Computed values

Ga vacancy with added 3 H near the interface of pseudomorphic Al0.25Ga0.75N on GaN(0001), 4.2 Å into the Al0.25Ga0.75N from interface 1, the Ga face, (0001), of GaN against Al0.25Ga0.75N
functional: HSE06 hybrid DFT
remark: one site in one model; not checked against measurements
−ΔE for the capture of 3 free H atoms, with q = 0 before and after capture: 14.18 eV
Eb(3 H), free-atom reference, positive if bound, EF = E_VBM + Eg/2 of GaN: 13.97 eV
binding energy relative to 3 free H atoms (positive if bound), Fermi level at the CBM of GaN: 9.89 eV